According to PBEsol+DMFT, vanadium-site chromium (Cr_{V}) in Mg3O4V (space group Pm-3m, no. 221) (1 in 4) has a maximum dynamically screened moment of a d shell in the paramagnetic state of 3.863 Bohr magnetons and a max. instantaneous d moment of 3.909 Bohr magnetons.
According to HSE06 hybrid DFT, a neutral lithium interstitial defect (Li_{i}) in CrH6Sc2 (space group Fm-3m, no. 225) (36-atom cell, from the pure elements) (remark: doubtful: it includes the strain energy of another functional's geometry) has a formation energy of 0.77 eV.
At the r2SCAN meta-GGA level, AgBa2HfLiS5 (space group P-1, no. 2) shows a hole effective mass (harmonic mean over directions) of 0.771 m_0.
At the r2SCAN+D3(BJ)-ATM level, Lu substituting for Sc in wolframite-type ScTaO4 (space group P2/c) (1 in 4) shows a substitution energy E_sub of -0.10 eV.
At the HISS level, Mg2SnSiN4 (space group I-4) (under -1.5% of biaxial strain in the (001) plane) shows a calculated largest Eg near the Fermi energy of 4.509 eV and a calculated energy separation between the highest filled and lowest empty states of 4.509 eV.
According to PBEsol+U, tantalum-site chromium (CrTa) in KO3Ta (space group Pm-3m, no. 221) (25% Cr) has a net magnetic moment of the simulation cell (spin only) of 1 Bohr magnetons and a maximum atom-resolved spin moment of 1.125 Bohr magnetons.
According to HSE06 hybrid DFT, a neutral silver vacancy defect (VAg) (10-fold site) in Ag5Br2F3 (space group C2/m, no. 12) (30-atom cell) has a calculated largest Eg near the Fermi energy of 1.615 eV and a calculated energy separation between the highest filled and lowest empty states of 0.000 eV.
According to r2SCAN+rVV10, the (010) facet of Al6Cu5Ni (space group Cmmm, no. 65) (12.3 Å film) has a calculated Eg of 0.00 eV.
At the HSE06 hybrid DFT level, P substituting for Te (site 6 of 6) in Cd3Hg2ZnTe6 (space group P1) (1 in 18) shows a calculated largest Eg near the Fermi energy of 0.944 eV and a calculated energy separation between the highest filled and lowest empty states of 0.000 eV.
At the DFT-LDA level, the (001) facet of AlMnSi (space group P4/nmm, no. 129) (11.4 Å film) shows an E_vac − EF of 4.77 eV.
According to r2SCAN meta-GGA, tin-site bismuth (BiSn) in Ruddlesden–Popper Ba3O7Sn2 (1 in 4) has a substitution energy E_sub of 2.93 eV.
According to PBEsol+DMFT, indium-site molybdenum (MoIn) in thortveitite-type Ge2In2O7 (space group C2/m, no. 12) (1 in 6) has a maximum dynamically screened moment of a d shell in the paramagnetic state of 2.791 Bohr magnetons and a max. instantaneous d moment of 2.949 Bohr magnetons.
At the r2SCAN+rVV10 level, a neutral oxygen vacancy defect (VO) (next to 1 Fe) in FeO8SbSr4 (space group Cmmm, no. 65) (28-atom cell) (remark: not the ground state) shows a calculated energy separation between the highest filled and lowest empty states of 0.000 eV.
At the r2SCAN+SOC level, PdTi5 (space group Cmmm, no. 65) shows a DOS within ~0.2 eV of EF of 1.237 states/eV per atom.
According to HSE06 hybrid DFT, Al3As3GaInSb2 (space group C222, no. 21) has a ρ of 4.613 g/cm^3, an average nearest-neighbor distance ⟨dNN⟩ of 2.549 Å, a lattice constant a of 5.956 Å, a lattice parameter b of 29.74 Å, a c lattice constant of 5.965 Å and an average distance from Ga to its 4 nearest neighbors of 2.489 Å.
At the TASK level, Hf substituting for Ti in Ti3Ni2Au3 (space group P-62m) (1 in 9) (remark: doubtful: the average over energy may be far from the value at the Fermi level itself, and can even change the other way) shows a DOS within ~0.4 eV of EF of 0.672 states/eV per atom.
According to DFT (PBEsol), paramontroseite O2V has a DOS within ~0.4 eV of EF of 0.511 states/eV per atom, a spin polarisation near the Fermi level of 86.42 % and a maximum atom-resolved spin moment of 0.839 Bohr magnetons.
At the HSE12s level, the (10-11) surface of NaMnCl3 (space group R-3) (10.8 Å film) shows a net magnetization of 1.00 μB per atom.
According to rVV10+U, oxygen-site sulfur (SO) (3-fold site) in orthorhombic CuGeO3 (1 in 18) (remark: not the ground state) has a net magnetic moment of the simulation cell (spin only) of 6 Bohr magnetons and a maximum atom-resolved spin moment of 0.718 Bohr magnetons.
According to DFT (PBEsol), indium-site lead (PbIn) in D022 InPd3 (1 in 8) has a substitution energy E_sub of 0.72 eV.
At the r2SCAN+rVV10 level, silicon-site ruthenium (RuSi) in 1T-SiTe2 (1 in 9) (remark: doubtful: two programs disagree under rev-vdW-DF2) shows a substitution energy E_sub of -1.16 eV.
At the DFT (PBEsol) level, a neutral nitrogen vacancy defect (VN) (site 2 of 6) in AlGa3N3P (space group P3m1, no. 156) (48-atom cell) shows a DOS within ~0.4 eV of EF of 0.137 states/eV per atom.
At the DFT (PBEsol) level, the (010) surface of Si2GeN4 (space group P21/m) (5.9 Å film) shows an E_surf of 2.53 J m⁻².
At the SevenNet-l3i5 (machine-learned potential) level, Sc2Nb2BiAs (space group Cmcm) shows a polycrystalline shear modulus in the Voigt-Reuss-Hill approximation of 23.84 GPa, a polycrystalline Young's modulus (Hill) of 65.92 GPa, a maximum zone-centre phonon frequency ω_max of the modelled cell of 233.4 cm^-1, an excess enthalpy over a mechanical mixture of I4/mmm ScNbBi and I4/mmm ScNbAs of 45.63 meV atom⁻¹, a Poisson's ratio (Voigt–Reuss–Hill average) of 0.383 and an isotropic aggregate VP of 4.119 km s⁻¹.
At the RS-DDH level, magnesium-site iridium (IrMg) in rocksalt MgSe (space group Fm-3m, no. 225) (1 in 16) shows a calculated largest Eg near the Fermi energy of 1.616 eV, a calculated energy separation between the highest filled and lowest empty states of 0.000 eV, a net magnetic moment of the simulation cell (spin only) of 1 Bohr magnetons and a maximum atom-resolved spin moment of 0.604 Bohr magnetons. Measurements on undoped MgSe (zinc blende, F-43m) find a band gap of 4.05 eV (300 K).
At the AM05+SOC level, substitutional scandium (ScCo) in beta-Co (1 in 27) shows a DOS within ~0.4 eV of EF of 1.137 states/eV per atom, a maximum atom-resolved spin moment of 1.608 Bohr magnetons and a largest magnitude of the atomic orbital moment μL of 0.072 Bohr magnetons.
According to WC, a neutral germanium-on-rhodium antisite (GeRh) in CaGe2Rh (space group C2/m, no. 12) (32-atom cell, from the pure elements) (remark: doubtful: it includes the strain energy of another functional's geometry) has a formation energy of 0.99 eV.
According to HSE06 hybrid DFT, gallium-site tin (Sn_{Ga}) (8-fold site) in Ga3Ti4V (space group I4/mmm, no. 139) (1 in 12) (remark: doubtful: it includes the strain energy of another functional's geometry) has a substitution energy E_sub of 0.39 eV.
According to DFT (PBEsol), the (100) facet of AgS2Y (space group P2/m, no. 10) (6.5 Å film) has an E_surf of 0.37 J m⁻².
At the r2SCAN-L level, a neutral palladium-on-tin antisite (PdSn) in Pd6Sn2Te (space group P-62m, no. 189) (27-atom cell, from the pure elements) (remark: doubtful: it includes the strain energy of another functional's geometry) shows a formation energy of 0.90 eV.
At the DFT (PBEsol) level, the (110) facet of AuPt (space group P4/nmm, no. 129) (7.9 Å film) shows an E_vac − EF of 5.48 eV.
At the DFT (PBEsol) level, C4SiTaZr2 (space group P3m1, no. 156) shows a V/N of 14.0 Å³/atom.